Calculated properties

1. beryllium-doped GaAs with a dopant concentration of 10^19.6 cm⁻³, annealed at 725 °C after growth at 900 °C, an anion share of 0.62 and a hydrogen partial pressure of 10^−1 bar: HSE (33% exact exchange) defect energies in mass action (remark: in holes, at the solubility limit) log10 of the doping limit per cm³ 20.07
2. SnSe with Na impurities at 10^19.36 cm⁻³, grown at 500 °C under conditions corresponding to 1 on a scale from anion-poor (0) to anion-rich (1): VASP (PBEsol with hybrid band edges) (remark: in holes, at the solubility limit) log10 of the doping limit per cm³ 20.05
3. diamond (C), doped with 10^20.05 cm⁻³ B and 10^18 cm⁻³ N, grown at 1700 °C with 10^−1 bar of hydrogen, annealed at 600 °C: our DFT code (r²SCAN) (remark: hydrogen from H2 or its compound with the anion, whichever gives it the lower chemical potential; in holes, at the solubility limit; an upper limit) log10 of the doping limit per cm³ 0.0000
4. sodium-doped SnO with a dopant concentration of 10^18.85 cm⁻³, annealed at 275 °C after growth at 450 °C, an anion share of 1 and a hydrogen partial pressure of 10^−2.5 bar: HSE (33% exact exchange) defect energies in mass action (remark: hydrogen from H2 or its compound with the anion, whichever gives it the lower chemical potential; in holes, at the solubility limit) log10 of the doping limit per cm³ 18.90
5. SnS with Na impurities at 10^19.55 cm⁻³, grown at 300 °C under conditions corresponding to 1 on a scale from anion-poor (0) to anion-rich (1): VASP (PBEsol with hybrid band edges) (remark: in holes, at the solubility limit) log10 of the doping limit per cm³ 19.70
6. Ge:Ga ([Ga] = 10^19.75 cm⁻³) grown at 750 °C: our DFT code (r²SCAN) (remark: in holes, at the solubility limit) log10 of the doping limit per cm³ 20.85
7. ZnTe with P impurities at 10^16.75 cm⁻³, grown at 700 °C under conditions corresponding to 0.2 on a scale from anion-poor (0) to anion-rich (1): our DFT code (r²SCAN) (remark: in holes, at the solubility limit) log10 of the doping limit per cm³ 20.10
8. ZnTe with 5% CdTe, doped with 10^19.3 cm⁻³ P, grown at 1000 °C with anion share 0.2: VASP (PBEsol) (remark: in holes, at the solubility limit) log10 of the doping limit per cm³ 20.32